Simulation summary

TASK predicts that a Si vacancy near the interface of coherently strained Si<sub>0.75</sub>Ge<sub>0.25</sub> on a Si(001) substrate (0.7 Å into the Si0.75Ge0.25 from interface 1, at a site bonded to 1 Ge + 3 Si) (remark: one site in one model; one charge is only metastable; the same calculation in HSE06 missed its lab check) has a transition level above valence band of Si0.75Ge0.25 (+2/+1) of -0.33 eV and a transition level above valence band of Si0.75Ge0.25 (+1/0) of -0.27 eV. DFT (r2SCAN) predicts that interstitial H near the interface of HfO2/SiO2 on Si0.75Ge0.25(001) strained to Si (6.6 Å into the Si0.75Ge0.25 from interface 4, the lower (001) face of Si0.75Ge0.25 against SiO2, bonded to 2 Si at charge +1, bonded to 1 Si at charge -1) (remark: one site in one model; a metastable level in HSE06; the same calculation in HSE06 missed its lab check) has a transition level above valence band of Si0.75Ge0.25 (+1/0) of 0.37 eV and a transition level above valence band of Si0.75Ge0.25 (0/-1) of 0.24 eV.